Calculated properties

Crystal  Symmetry  System  Functional  Remark  Result
VC  Fm-3m  O migration by the interstitial mechanism, at rest O takes a site of C and pushes that atom out, under 1 bar of O2, as if the solution stayed dilute and no compound formed  r²SCAN+rVV10 + harmonic transition-state theory on rescaled r²SCAN geometries and vibrations  not checked against measurements; run without spin, though r2SCAN would give the crystal moments; a lower path may have been missed  log10 of the permeability in atoms/(m s) (100 °C) -37.6; log10 of the permeability in atoms/(m s) (400 °C) -12.9; log10 of the permeability in atoms/(m s) (800 °C) -1.3
beta-PbF2 (111)  -  reaction Pb* + 2 F* + 2 Al(CH3)3(g) → Pb vacancy + Pb(CH3)2(g) + 2 AlF(CH3)2(g) at a top Pb atom (originally bonded to 7 F), surface area of 1.35 nm² per cell  r²SCAN+rVV10  this method missed its lab check on which materials etch; may include a rearrangement of the surface; the vacancy's form may be peculiar to r2SCAN+rVV10  overall reaction energy per atom removed 1.61 eV
amorphous oxide with a metal composition of In:Ga:Zn = 3:1:1  -  O atom (bonded to 4 In at 2.09 to 2.29 Å), sample 8, generated by quenching, no defect introduced  HSE06 on r²SCAN geometries  such values missed their lab check; a learned potential made the glass  quadrupole coupling C_Q of ¹⁷O 3.27 MHz
adsorbate-free Ru(0001)  -  band of the Si-H stretch of SiH bonded to three Ru (one mode per cell) at the reacting site before the step SiH2* → SiH* + H* (earlier: SiH4 dissociates at its bond to H, then the fragment gives H to the face), in-plane cell area of 1.0 nm²  PBEsol  one H had left the Si atom beforehand, which the equation doesn't show  mean length of the stretching bonds 1.506 Å